Simulation summary

## alpha-Si3N4 (P31c), +1.8% shear strain between [0001] and [1-100]
PBEsol results
mean nearest-neighbor separation: 1.737 Å
shortest N–X distance (X in the first shell): 1.727 Å
largest N–ligand distance in the first coordination shell: 1.762 Å

## CrB-type ZrNi, under biaxial strain of -2.4% in the (001) plane, other dimensions fixed
r²SCAN results
mean nearest-neighbor separation: 2.616 Å
shortest Ni–X distance (X in the first shell): 2.599 Å
largest Ni–ligand distance in the first coordination shell: 2.706 Å